Simulation summary

intermediate in the gas-phase formation of In(C2H5)3 and Zn(C2H5)Cl from In(C2H5)2Cl and Zn(C2H5)2 via ligand exchange, 2S+1 = 1, bonds present: old and new, off-path structure; ωB97X-D3(BJ); separation of the zinc and chlorine atoms between which the reaction forms a bond 2.38 Å; Zn-Cl Mayer bond order (bond formed by the reaction) 0.57